First-principles data

HSE06 predicts that interstitial Ca in Si2N2O (space group Cmc21) (in the lowest form on its migration path) (remark: not checked against measurements) has a lowest of the three principal elastic dipole components, charge +2, Fermi level pinned to the VBM (positive = lattice dilation) of -3.2 eV, an intermediate principal component of the defect elastic dipole in charge state +2, Fermi energy at the valence-band maximum, positive for a defect that expands the host of -1.7 eV and a largest principal value of the elastic dipole tensor in charge state +2 with the Fermi level at the VBM (positive for lattice expansion) of 4.9 eV. r2SCAN+rVV10 predicts that the reaction SiCl4 → SiCl3* + Cl* (dissociative adsorption) on bare amorphous InGaZnO4 (1.16 nm² cell) (remark: one patch of a glass that a learned potential made; charges from the smooth valence density) has a total Bader charge of the atoms that came from the gas, with the products adsorbed of 0.23 e. r2SCAN on HSE06 geometries gives the Ta interstitial in 4H-SiC (4H polytype, charge +2, spin 1/2, about Cs symmetry, nucleus: Si with 3 C at 1.76 to 1.92 Å and 1 Ta at 2.26 Å, 2.26 Å from the atom with the most spin) a N↑ − N↓ in the atom's Voronoi cell of -0.018 electrons. HSE06 predicts that interstitial H (charge 0; as H on metal; nearest metals Zn at 1.7 Å, In at 2.3 Å, Zn at 2.5 Å, Ga at 2.6 Å and Ga at 3.2 Å) in a-In–Ga–Zn–O with cation ratio In:Ga:Zn = 1:3:6 (remark: not checked against measurements; a learned potential made the glass; the structure isn't a minimum in HSE06) has an energy gained per defect on disproportionation into the two neighbouring charge states, positive if this form is never stable, hydride only at -1 of 2.09 eV. RPBE on rescaled r2SCAN geometries predicts that one chlorine atom introduced into the amorphous TiN structure (averaged over cells, excluding ZPE) (remark: not checked against measurements; one hop may have a higher saddle; an unconverged hop may be higher; the chain of hops may not join up in DFT; for H in metallic glasses such barriers are mostly above the measured ones; a learned potential made the glass) has an E$_a$,perm (per atom, vs. Cl$_2$ gas) of 2.58 eV. r2SCAN ΔSCF predicts that an Al–Zn defect pair (Al$_{Ga}$–Zn$_{Ga}$) in hexagonal GaN (charge -1, atom: N with 1 Al at 1.85 Å, 2 Ga at 1.91 to 1.92 Å and 1 Zn at 2.03 Å, 1.9 Å from the defect) (remark: such values missed their lab check) has a N 1s core-level shift relative to the perfect crystal of -0.98 eV, an initial-state term of ΔE$_B$(N 1s) (defective minus perfect crystal) of -1.12 eV and a final-state contribution to the N 1s core-level shift relative to the perfect crystal of 0.14 eV. detailed balance with unit sticking on optB88-vdW//rev-vdW-DF2 gives CH$_3$F on the (100) surface of rhodium (remark: the same calculation in rev-vdW-DF2 missed its lab check on binding energies) a desorption rate constant at 200 °C, log10(k/s⁻¹) of 11.4, a desorption rate constant at 300 °C, log10(k/s⁻¹) of 11.8 and a desorption rate constant at 400 °C, log10(k/s⁻¹) of 12.0. HSE06 on r2SCAN geometries predicts that an O atom (bonded to 1 In and 3 Zn; 1.62 Å from the defect) at interstitial H (charge -1; as a hydroxyl; nearest metals Zn at 2.2 Å, Zn at 2.4 Å, Zn at 2.5 Å, Zn at 2.5 Å and Zn at 2.6 Å) in amorphous In-Zn mixed oxide with a molar In-to-Zn ratio of 1:2 (remark: such values missed their lab check; a learned potential made the glass; it may ionize in a larger cell; metals trap two of the electrons, and in HSE06 such forms are almost never as stable as charge +1; includes a lasting rearrangement of the glass) has a ¹⁷O NMR quadrupolar coupling parameter C_Q of -2.78 MHz. r2SCAN-D4/SMD//B3LYP-D4 gives the splitting of the Si–H bond of the silicon-mimicking cluster Si(SiH$_3$)$_2$F-H by a water molecule with H$_3$PO$_4$ assisting in aqueous media (explicit solvation by 3 further H2O, 1 mol dm⁻³ etchant, by an associative mechanism) (remark: this method missed its lab check; the change with temperature is unreliable) a log₁₀(k$_{TST}$/s⁻¹) per bond (80 °C, [etchant] = 1 M) of -0.6 and a log₁₀(k$_{TST}$/s⁻¹) per bond (160 °C, [etchant] = 1 M) of 0.0. rev-vdW-DF2 predicts that the band of the torsion of OH bonded to Si (mixed with the Mo-C stretch of C bonded to Mo and O; one mode per cell) at the reacting site after the step Mo(CO)6 → Mo(CO)5* + CO on α-cristobalite SiO2(101) with 4.9 single silanols per nm² (1.6 nm² cell) (remark: not checked against measurements; the product may have lower forms; less sure, as it couples to atoms that were held) has an infrared intensity per cell for polarization perpendicular to the surface of 0.1 km/mol. LAK on r2SCAN geometries gives an H atom (neighbours Ga at 1.53 Å (which has 3 O); nearest O at 2.64 and 2.75 Å) at an O vacancy holding two H (charge +2; as one H on metal and a hydroxyl; the missing O was bonded to 3 Ga; nearest metals Ga at 1.6 Å, Ga at 2.6 Å, Ga at 3.0 Å, Ga at 3.3 Å and Ga at 3.3 Å) in amorphous Ga-Zn mixed oxide with a molar Ga-to-Zn ratio of 5:1 (remark: such values missed their lab check, which had only other elements; a learned potential made the glass) a nuclear quadrupole coupling constant C_Q of ²H of 0.087 MHz and an electric field gradient asymmetry parameter of 0.05. HSE06 predicts that a Ga vacancy near the interface of an Al$_2$SiO$_5$ layer on a GaN(0001) substrate (in GaN, 3.5 Å from interface 1 (GaN (0001), Ga face, against Al$_2$SiO$_5$), 4 N neighbours) (remark: one site in one model; a metastable level; includes a wider rearrangement of the stack; this method missed its lab check; includes rebonding) has a vertical trap level above E$_V$ of GaN, charge state +1 → 0 of 3.30 eV, an E$_{relax}$ after vertical transition (+1 → 0) of 0.99 eV, a vertical trap level above E$_V$ of GaN, charge state 0 → +1 of 0.18 eV, an E$_{relax}$ after vertical transition (0 → +1) of 2.13 eV and a 1D configuration coordinate offset ΔQ, charge states +1/0 of 23.0 amu^½ Å. r2SCAN on rescaled PBEsol geometries gives a free-standing 0.99 nm diameter [110] nanowire of Ni (space group Fm-3m) (18 atoms per repeat) (remark: this method missed its lab check on elements' work functions) a WF of 4.55 eV. r2SCAN on r2SCAN+rVV10 geometries predicts that an O atom (bonded to O and Hf of the surface; accepting an H bond from O) of adsorbed atomic O on surface-hydroxylated m-HfO$_2$(001) (7.6 OH_br/nm²) (surface coverage 0.95 nm⁻²) (remark: less sure, as electrons probably drifted into a level that the hole pulls down) has a net Bader charge of the core-ionized oxygen atom, core-hole charge included of -0.32 e and a screening electrons gained by the adsorbate with the core hole (Bader count, which overstates charge transfer) of 0.71. r²SCAN gives a Zn atom (bonded to 4 O; 2.70 Å from the defect) at two interstitial H from a split H2 (charge 0; as one H on metal and a hydroxyl; the metals nearest to either H are Zn at 1.7 Å, Zn at 1.8 Å, In at 2.7 Å, Zn at 2.7 Å and Zn at 2.7 Å) in a-In–Ga–Zn–O with cation ratio In:Ga:Zn = 5:1:6 (remark: not checked against measurements; a learned potential made the glass; with the core hole its sign may differ) an initial-state Zn 1s core-level shift (CLS) from the mean Zn binding energy in the defect-free film of 0.18 eV and an initial-state zinc 1s core-electron binding energy minus that of the same atom without the defect of 0.44 eV. B2GP-PLYP-D3(BJ)//ωB97X-D3(BJ) gives the gas-phase dissociative electron attachment e⁻ + Pt(MeCp)HMe2 → Pt(MeCp)Me2 + H⁻ (remark: not checked against measurements) a thermodynamic threshold (T = 0 K) of 2.36 eV. r²SCAN predicts that a free-standing (100) slab, 0.69 nm thick, of NbAs (niobium arsenide) (space group I4$_1$md) (4-atomic-layer slab, ordered Cl adsorption on the top side at a coverage of 2.4 × 10¹⁴ atoms/cm²) (remark: not checked against measurements) has an energy of adsorption per chlorine atom from 1/2 Cl$_2$, negative when bound, neglecting zero-point vibrations of -3.98 eV. harmonic transition-state theory on rev-vdW-DF2 gives the reaction Ir(acac)3* → Ir(CH3C(O)CC(CH3)O)(acac)2* + H* on Ir(211) precovered with 5.5 NH per nm² (1.82 nm² cell, acac: acetylacetonate) (remark: this method missed its lab check on clean surfaces' barriers; the layer rearranges into a higher form than its reference, and a lower one may exist; the search may have missed a lower arrangement of the layer; may be too fast, as any rise to the separated fragments isn't counted) a log10 k$_{fwd}$ (s⁻¹) at 200 °C of 5.4, a log10 k$_{fwd}$ (s⁻¹) at 300 °C of 6.7 and a log10 k$_{fwd}$ (s⁻¹) at 400 °C of 7.7. LAK on r2SCAN geometries predicts that heavily doped BAs (F-43m) with 1.56% substitution of B by Cd ([Cd] = 5.7×10²⁰ cm⁻³) (non-SOC calculation, ordered array of neutral impurities, host at its undoped r2SCAN lattice constants) (remark: not checked against measurements; its carriers are neither clearly free nor bound) has a CBM energy of the doped crystal relative to the pristine CBM, after alignment at the host cores of 0.031 eV, a spectral weight P$_{Km}$(k) of the conduction band edge state of 97 % and a Cd contribution to the conduction band minimum of 0.9 %. r2SCAN on r2SCAN+rVV10 geometries gives a C atom (in C5H9N2, which has no bond to the surface; bonded to H and 2 N) of reacted 1,3-dimethylimidazol-2-ylidene (turned into C5H9N2 (with H from the slab, with no bond to the surface)) on hydroxylated anatase TiO2(001), with 4.7 terminal OH per nm² (coverage 0.78 per nm²) (remark: the real surface's full reconstruction is left out; other products may be lower) a Bader atomic charge q(C) in the electronic ground state of 1.09 e, a net Bader charge of the core-ionized carbon atom, core-hole charge included of -0.15 e and a screening electrons gained by the adsorbate with the core hole (Bader count, which overstates charge transfer) of 0.08. r²SCAN gives Fe diffusion by exchange with a vacancy in W (space group Pm$\bar{3}$n) (substitutional on the W site, paired with V_W) an iron Bader net charge in the minimum-energy state of -0.17 e, a μ(Fe) in the lowest-energy state of 2.43 μ_B, a ground-state relaxation volume of -10.9 Å3 and a shortest Fe-W distance in the lowest-energy state of 2.69 Å. HSE06-D3//r2SCAN+rVV10 predicts that EtOH adsorbed on β-Si3N4(0001) with 6.0 Cl and 6.0 NH per nm² (coverage 0.67 × 10¹⁴ cm⁻², molecular state) (remark: not checked against measurements; at best metastable, as a reacted form is lower in r2SCAN+rVV10) has an E$_{ads}$ (negative for stable adsorption) of -0.27 eV. r2SCAN+rVV10 gives the etch step (*Ge)Ge(OH)3 + H2O(g) → *GeH + Ge(OH)4(g) (H2O breaking the last Ge-Ge back bond) on (111) surface of germanium with every outermost atom terminated by a single hydrogen atom (supercell cross-section 1.25 nm²) a Ge-O distance at the transition state (a bond that the reaction forms) of 1.94 Å, a Ge-H distance at the transition state (a bond that the reaction forms) of 2.15 Å, a scissile O–H bond length in the transition structure of 1.04 Å and a TS bond distance of the Ge–Ge bond cleaved in the reaction of 3.39 Å. HSE06 predicts that a W-on-Zr substitution in baddeleyite (ZrO$_2$) (charge -1, spin 3/2, about C1 symmetry, nucleus: Zr with 7 O at 2.05 to 2.27 Å, 3.18 Å from the atom with the most spin) (remark: hardly checked against measurements for such a metal; the isotropic part is numerically unsure by about 3 MHz; the isotropic part lacks core polarization) has a ⁹¹Zr Fermi contact term A$_{iso}$ of -3.86 MHz. r²SCAN gives an O atom (bonded to 1 In and 3 Zn; 3.50 Å from the defect) at an O vacancy (charge +2; the missing O was bonded to 2 Ga and 2 Zn; nearest metals Ga at 1.9 Å, Zn at 2.4 Å, Ga at 2.4 Å, Zn at 2.5 Å and Zn at 3.6 Å) in a-In–Ga–Zn–O with cation ratio In:Ga:Zn = 2:1:3 (remark: not checked against measurements; a learned potential made the glass; includes a lasting rearrangement of the glass; without the cell's charged background, about 0.2 eV higher per unit of positive charge; with the core hole its sign may differ) an initial-state O 1s core-level shift (CLS) from the mean O binding energy in the defect-free film of 0.19 eV and an initial-state oxygen 1s core-electron binding energy minus that of the same atom without the defect of 0.02 eV. HSE06 on r2SCAN geometries predicts that a Zn atom (bonded to 4 O; to 5 O without the defect; 2.21 Å from the defect) at an O vacancy holding two H (charge 0; as two H on metals; the missing O was bonded to 1 Ga and 3 Zn; nearest metals Ga at 1.6 Å, Zn at 2.1 Å, Zn at 2.2 Å, Zn at 3.0 Å and Zn at 3.5 Å) in amorphous Ga-Zn mixed oxide with a molar Ga-to-Zn ratio of 1:5 (remark: such values missed their lab check; a learned potential made the glass; includes a lasting rearrangement of the glass) has a ⁶⁷Zn quadrupolar coupling constant C_Q of -38.6 MHz. HSE06 predicts that N on Si's site with added H near the interface of pseudomorphic Si0.75Ge0.25 on Si(001) (depth in Si$_{0.75}$Ge$_{0.25}$ = 7.9 Å, relative to interface 1) (remark: one site in one model; the passivant doesn't stay bonded at the defect; not checked against measurements) has a passivation reaction energy E$_r$ (products minus reactants) using H$_2$ molecules as the reference, with the Fermi level halfway between the Si$_{0.75}$Ge$_{0.25}$ band edges of -0.42 eV. LAK on r2SCAN geometries gives an O atom (bonded to 1 In and 2 Zn; 4.00 Å from the defect) at interstitial H (charge +1; as a hydroxyl; nearest metals Ga at 2.5 Å, In at 2.6 Å, In at 2.6 Å, In at 2.9 Å and In at 3.1 Å) in a-In–Ga–Zn–O with cation ratio In:Ga:Zn = 5:1:3 (remark: such values missed their lab check; a learned potential made the glass) a ¹⁷O NMR quadrupolar coupling parameter C_Q of 4.03 MHz. transition-state theory with Eckart tunneling on CCSD(T)//ωB97X-D3(BJ) predicts that the gas-phase abstraction reaction of SiH(CH$_3$)$_3$ with CH$_3$ to give Si(CH$_3$)$_3$ and CH$_4$ (remark: this method's rates of abstraction were about tenfold off measurements) has a log10 k at 100 °C (high-pressure limit, k in cm³ molecule⁻¹ s⁻¹) of -18.0, a log10 k at 200 °C (high-pressure limit, k in cm³ molecule⁻¹ s⁻¹) of -16.9, a log10 k at 300 °C (high-pressure limit, k in cm³ molecule⁻¹ s⁻¹) of -16.1 and a log10 k at 400 °C (high-pressure limit, k in cm³ molecule⁻¹ s⁻¹) of -15.6. RPBE on r2SCAN geometries predicts that a knocked-on tellurium atom in Sb$_2$Te$_3$ (tetradymite structure, 6-fold coordinated by Sb, 140-atom supercell at 0 K, r2SCAN+rVV10 lattice constants, recoil ~3° from [10$\bar{1}$0] and 36° from a bond direction, impact parameter 1.9 Å with the Sb atom 2.6 Å ahead, single trajectory at 10.9 eV recoil energy) (remark: not checked against measurements) has a stored energy of the relaxed damage of 1.14 eV. ωB97M-V/SMD//B3LYP-D4 predicts that the Si–O bond cleavage of Si(OH)$_3$–OSi(CH$_3$)$_3$ by HF in aqueous solution (cluster model of a silylated oxide or low-k dielectric film) (explicit solvation by 3 further H2O, 1 mol dm⁻³ etchant, by an associative mechanism) (remark: this method missed its lab check) has an electronic energy change from the isolated reactants to the product complex of -49.7 kJ mol⁻¹. PBEsol on HSE06 geometries gives a Hf–vacancy defect pair (Hf$_{Al}$–V$_{O}$) in α-Al$_2$O$_3$ (space group R$\bar{3}$c) (charge -2, spin 1/2, about C1 symmetry, nucleus: O with 3 Al at 1.83 to 1.99 Å and 1 Hf at 2.11 Å, 2.11 Å from the atom with the most spin) a Fermi contact hyperfine coupling a$_{iso}$ of ¹⁷O of -7.31 MHz, an anisotropic part b of the ¹⁷O hyperfine interaction (A∥ = a$_{iso}$ + 2b) of -6.67 MHz, a ¹⁷O quadrupole coupling constant of 2.87 MHz and a N↑ − N↓ in the atom's Voronoi cell of 0.070 electrons.